Computed values

We ran DFT-PBEsol on CaZn2AlSi (space group I-4m2) and found that its volume is 17.8 Å³ per atom.
When Y$_{2}$Fe$_{2}$Ga (space group P2/m, #10) is calculated with HSEsol, the volume is 18.6 Å³ per atom.
When FrLiTe (space group P4/nmm, #129) is calculated with DFT-r2SCAN, the volume is 36.7 Å³ per atom.
We ran SevenNet-0+D3(BJ) (machine-learned potential) on Zn$_{4}$CdS$_{4}$Se (space group I-4, #82) and found that its volume is 21.1 Å³ per atom.